SnGe2Si3N8 in Pm, external pressure of 5 GPa by PET-OMat-S (machine-learned potential) → V/N 11.8 A^3/atom
Cr3MnSi4 in R3, -1.6% biaxial strain in the (0001) plane by MACE-MPA-0 (machine-learned potential) → V/N 12.2 A^3/atom